Computed values

Compound, Space group, System, Theory, Remark, E_form [eV]
Fe₂KAs₂, "I4/mmm, #139", "point defect V_K⁰, supercell size: 25 atoms, reference: pure elements", GGA-PBEsol, -, 1.58
Fe2B, I4/mcm, "neutral Fe-on-B antisite, 24-atom cell, Fe-rich", GGA-PBEsol, -, 1.65
SnPbSc₂O₆, "R3, #146", "point defect V_Sc⁰ (site 2 of 2), supercell size: 30 atoms, reference: pure elements", GGA-PBEsol, -, 9.66
Ca2Mg4AsN3, Cm, "neutral As vacancy, 50-atom cell, from the pure elements", r²SCAN, doubtful: it includes the strain energy of another functional's geometry, 2.80
In2GaAlS6, R3, "neutral Al-on-In antisite (site 2 of 2), 30-atom cell, from the pure elements", revTPSS, doubtful: it includes the strain energy of another functional's geometry, -1.20
rock-salt zirconium monocarbide, "Fm-3m, #225", "point defect V_C⁰, 32-atom cell, C-rich growth conditions", PET-MAD-S 1.6 (machine-learned potential), -, 1.00
VZrSi, "P4/nmm, #129", "point defect v_V⁰, supercell size: 24 atoms, reference: pure elements", PET-MAD-S 1.6 (machine-learned potential), -, 2.74
GeSi₅C₅Sn, "Cm, #8", "point defect V_Si⁰ (site 5 of 5), supercell size: 36 atoms, reference: pure elements", PET-MAD-S 1.6 (machine-learned potential), -, 0.79
ZrTi2N3, P-3m1, "neutral Ti vacancy, 24-atom cell, from the pure elements", PET-OMat-S (machine-learned potential), -, 3.43
Mo₂TiWTe₈, "Cm, #8", "point defect Wᵢ⁰, supercell size: 24 atoms, reference: pure elements", r²SCAN, doubtful: it includes the strain energy of another functional's geometry, 1.63
ordered MgSe₀.₅Te₀.₅, "Pmn2₁, #31", "point defect Se_Te⁰, supercell size: 32 atoms, reference: pure elements", GGA-PBEsol, -, -0.80
ordered In₀.₂Ga₀.₄Al₀.₄As, "Cm, #8", "point defect V_Al⁰ (site 1 of 2), supercell size: 30 atoms, reference: pure elements", PBEsol+D3(BJ), doubtful: it includes the strain energy of another functional's geometry, 3.76